First-principles data

| Formula | Symmetry | Case | Method | Remark | Result |
|---|---|---|---|---|---|
| hydroxylated β-Ga2O3(010), with 5.8 terminal OH and 5.8 bridging OH per nm² | - | band of the O-H stretch of weakly hydrogen-bonded OH bonded to Ga (2 modes per cell), 1.4 nm² cell | DFT (PBEsol) | not checked against measurements | out-of-plane IR intensity per cell 10 km/mol |
| chlorine-functionalized SiO2(101) in the α-cristobalite phase with 4.9 Cl per nm² | - | reaction Mo(CO)6 → Mo(CO)5* + CO, surface cell area 1.63 nm² | HSE06-D3(BJ)//r2SCAN+rVV10 | r2SCAN+rVV10 missed its lab check on barriers | E_a from the adsorbed state 1.48 eV; transition-state energy referenced to the reactants at infinite separation 0.94 eV |
| interstitial Al in amorphous Si4O5N2 | - | mean over the most stable site of each cell | HSE06 on r2SCAN geometries | not checked against measurements; a learned potential made the glass; charge or spin leaves the guest in some cells | charge-state transition level (+1/0) referenced to the VBM 3.12 eV |
| tetragonal polymorph of HfO2 (P42/nmc) with 12.5% of its cation sites taken by Y and 12.5% by Nb | - | stress-free, Hf24Y4Nb4O64 SQS supercell, one configuration | HSE06 hybrid DFT | not checked against measurements; the tetragonal cell is distorted, and is tetragonal only on average | shortest pseudocubic lattice parameter 5.093 Å; intermediate-length cell edge in the pseudocubic setting 5.109 Å; longest pseudocubic lattice parameter 5.184 Å |
| reaction MoCp(CO)2(NO)* → MoCp(CO)(NO)* + CO* on Mo(110) precovered with 4.6 H per nm² | - | supercell area of 1.75 nm² | harmonic transition-state theory on RPBE//rev-vdW-DF2 | may be too fast, as any rise to the separated fragments isn't counted | log10 of the forward rate constant in s⁻¹ at 200 °C 7.9; log10 of the forward rate constant in s⁻¹ at 300 °C 8.8; log10 of the forward rate constant in s⁻¹ at 400 °C 9.5; log10 of the probability of reaction per impinging gas molecule at 300 °C, provided the layer does not block it 0.0 |
| fluorinated monoclinic HfO2(-111), with 18.3 F per nm² | - | reaction Hf* + 4 F* + 3 CH3OH(g) → Hf vacancy + HfF(OCH3)3(g) + 3 HF(g) at a top Hf atom (originally bonded to already come out onto the surface, 6.3 Å from its site, and has 6 F), in a rebuilt form of the surface, 1.31 nm² cell | ωB97M-V//r2SCAN+rVV10 | r2SCAN+rVV10 missed its lab check on which materials etch; the surface has many rebuilt forms, and lower ones may exist; the surface is metastable, as it has a lower form | overall reaction energy, normalised to the number of atoms removed 4.18 eV |
| a shorted capacitor of polar (Pca21) Hf0.5Zr0.5O2 (001) between W(110) electrodes | - | 8 cation planes thick, ordered alloy, bcc W strained to fit the film, abrupt single-domain model, polarization counted from cubic fluorite, with 1/6 O removed for each outermost cation at its top interface, polarized away from the top interface, planes counted from the interface that the polarization points away from | r2SCAN+rVV10 | not checked against measurements | out-of-plane polar displacement of cations relative to anions in cation layer 2 0.30 Å; out-of-plane polar displacement of cations relative to anions in cation layer 3 0.31 Å; out-of-plane polar displacement of cations relative to anions in cation layer 4 0.31 Å; out-of-plane polar displacement of cations relative to anions in cation layer 5 0.31 Å; out-of-plane polar displacement of cations relative to anions in cation layer 6 0.32 Å; out-of-plane polar displacement of cations relative to anions in cation layer 7 0.32 Å |
| wurtzite AlN | P63mc | Si on Al's site, charge +1, no free-carrier scattering, averaged over directions | HSE06 (partly with r2SCAN force constants) + T-matrix and Boltzmann transport | the same calculation in r2SCAN missed its lab check on dopants that give free carriers; the defect's scattering is probably a little low | critical defect concentration for a 10% drop in κ_L at 300 K 9.1e+19 cm⁻³ |
| dissociation of adsorbed CH3C(O)CC(CH)O into adsorbed CH2C(O)CC(CH)O and H on Ir(211) | - | - | RPBE//rev-vdW-DF2 | not checked against measurements | energy of reaction with all species adsorbed separately -0.40 eV |
| F on Te's site in free-standing monolayer 2H-MoTe2 | - | - | HSE06 hybrid DFT | - | favoured charge state q for E_F in the middle of the gap 0.00 e; upper limit of the stable charge-state range 1 e; most negative stable charge state -1 e |
| gas-phase reaction Y(iBu)Cl2 → YCl2 + iBu | - | - | a collision-limit estimate on CCSD(T)//PBE0-D3(BJ) | not checked against measurements | maximum possible log10 k∞ at 200 °C, k∞ in s⁻¹ -12.2; maximum possible log10 k∞ at 300 °C, k∞ in s⁻¹ -6.6; maximum possible log10 k∞ at 400 °C, k∞ in s⁻¹ -2.7 |
| ζ-Nb2O5 | - | substitutional yttrium on the niobium site, chemical potentials referenced to the elemental phases | r2SCAN with HSE06 band edges | not checked against measurements | midgap formation energy 0.96 eV; favored charge state for the Fermi level at the gap center -2 e |
| electron-induced loss of a singly charged oxygen cation from gas-phase P(O)H2 leaving neutral PH2 and 2 free electrons | - | - | CCSD(T)//ωB97X-D3(BJ) | not checked against measurements | 0 K thermochemical limit for the reaction 18.06 eV |
| NH2 on GaN(0001) with the top Ga atoms 75% OH- and 25% H2O-covered | - | adsorbed without dissociation, 0.95/nm² | r2SCAN+rVV10 | the slab has an unscreened polarization field; the surface is metastable, as it has a lower form | Bader charge on the adsorbate (net, positive for electron loss) 0.00 e; vacuum-level change caused by the adsorbate -0.14 eV; absolute value of the Hirshfeld magnetic moment on the adsorbate 0.92 μB |
| isolated system of one neutral chlorine atom and one neutral gold atom | - | pair energy minus the sum of the isolated-atom energies, lowest state found | scalar-relativistic Hartree-Fock | not checked against measurements | interaction energy at a separation of 0.7 Å 628.1 eV; interaction energy at a separation of 0.8 Å 377.0 eV; interaction energy at a separation of 0.9 Å 228.8 eV; interaction energy at a separation of 1 Å 142.0 eV; interaction energy at a separation of 1.1 Å 90.01 eV; interaction energy at a separation of 1.2 Å 57.78 eV |
| Ga-doped ZnO (P63mc, 6.25% of Zn sites substituted, 2.6×10²¹ cm⁻³) | - | periodically repeated neutral dopants, lattice constants fixed at the undoped r2SCAN values, no SOC | LAK on r2SCAN geometries | not checked against measurements | electron–dopant scattering potential (rms matrix element × cell volume) for states 0.60 Å⁻¹ apart and 1.05 eV from the band edge 45 eV Å³ |
| amorphous In-Ga-Zn-O (In:Ga:Zn = 10:1:1) | - | mean spectrum of 8 random O atoms, sample 1, generated by quenching, no defect introduced, smeared by 1 eV, energy axis anchored to the peak position measured for ZnO | r2SCAN with half a core hole | not checked against measurements; a learned potential made the glass | absolute height of the 1st of 2 peaks in the oxygen K-edge absorption spectrum 1.04 Mb; O K-edge absorption cross section at the 2nd of 2 peaks 0.90 Mb |
| Sn-alloyed SrTiO3 perovskite with 6 Sn on the Ti sublattice per 8 formula units | - | single stress-free SQS cell, P21, axes a_pc ≤ b_pc ≤ c_pc | PBEsol on r2SCAN+rVV10 geometries | this method missed its lab check | electronic dielectric constant along a 4.61; ion-clamped dielectric constant along b 4.67; electronic (ion-clamped) permittivity along c 4.68 |
| zinc-blende Ge0.5Si0.5 | - | substitutional beryllium on the silicon site, ordered model, q = -2, without phonon-carrier scattering | HSE06 (partly with r2SCAN force constants) + T-matrix and Boltzmann transport | the same calculation in r2SCAN missed its lab check on dopants that give free carriers; the change in the bonds probably reaches beyond the atoms calculated; the real, disordered material conducts heat much less well | lattice thermal conductivity κ_L (300 K, 1e17 defects/cm³) 133 W/m-K; 300 K lattice thermal conductivity at a defect density of 1E18 cm-3 132 W/m-K; κ_lat(300 K) at a defect concentration of 1×10¹⁹ cm⁻³ 128 W/m-K; κ_L at 300 K with 1 × 10²⁰ defects/cm³ 101 W/m-K; lattice thermal conductivity at 300 K for a defect concentration of 1 × 10²¹ cm⁻³ 45.0 W/m-K |
| amorphous Si2N2O functionalized with NH2 at 1.7/nm², OH at 3.4/nm² and NH at 3.4/nm² | - | reaction O-[C3H9Si]* + MoCl5 → O-MoCl4* + [C3H9Si]Cl at a full inhibitor layer of (dimethylamino)trimethylsilane (bound by SiMe3(NMe2) + H* → SiC3H9* + C2H7N; 2.5 per nm²), surface cell area 1.18 nm² | r2SCAN+rVV10 | not checked against measurements; from a constrained structure, not a true saddle; its edge-sharing tetrahedra may be unusually reactive; one patch of a glass that a learned potential made; the slab has a lower form | transition-state energy referenced to the reactants at infinite separation 1.36 eV; E_a from the adsorbed state 1.94 eV |
| monoclinic ZrO2 | P21/c | As on O's site, charge 0, spin 1/2, on the O site with 3 Zr at a mean 2.09 Å, about C1 symmetry, nucleus: Zr with 6 O at 2.03 to 2.27 Å and 1 As at 2.83 Å, 2.83 Å from the atom with the most spin | DD-PBE0 on HSE06 geometries | this charge is never the stable one; the isotropic part is numerically unsure by about 3 MHz; the isotropic part lacks core polarization | ⁹¹Zr isotropic hyperfine coupling constant -14.9 MHz |
| phosphorus-substituted Al0.75Sc0.25N in the wurtzite structure at an anion-site concentration of 8.33% | - | zero stress, single Al36Sc12P4N44 SQS, homogeneous polarization switching via the nonpolar h-BN-like phase | DFT (PBEsol) | the same calculation in r2SCAN+rVV10 missed its lab check; real films switch at far lower fields | E_c (intrinsic, max. path slope, forward) 20.1 MV/cm; intrinsic coercive field for backward switching, from the steepest slope of the energy path 18.0 MV/cm |
| amorphous gallium-zinc oxide (5:1 Ga:Zn) | - | O atom (bonded to 3 Ga; to 4 Ga without the defect; 2.34 Å from the defect) at an O vacancy holding one H (charge +1; as H on metal; the missing O was bonded to 2 Ga and 2 Zn; nearest metals Ga at 1.9 Å, Zn at 2.0 Å, Zn at 2.3 Å, Ga at 2.4 Å and Ga at 3.2 Å) | r2SCAN meta-GGA | not checked against measurements; a learned potential made the glass; without the cell's charged background, about 0.2 eV higher per unit of positive charge; with the core hole its sign may differ | initial-state O 1s core-level shift (CLS) from the mean O binding energy in the defect-free film 0.25 eV; initial-state O 1s core-level shift (CLS) from the same atom's binding energy in the pristine structure 0.43 eV |
| reaction Cu(acac)2(g) + 2 [Al(N(CH3)2)3]2(g) + 4 H2(g) → CuAl2(s) + 2 Al(N(CH3)2)2(acac)(g) + 8 HN(CH3)2(g) | - | acac: acetylacetonate | ωB97M(2) with measured sublimation enthalpies and rev-vdW-DF2's formation energy of the solid | the same calculation in ωB97M-V missed its lab check | 298 K reaction enthalpy 1.34 eV |